compound; symmetry; method; calculated band gap [eV]
Si7Sn; I-42m, tetragonal; r²SCAN0; 1.71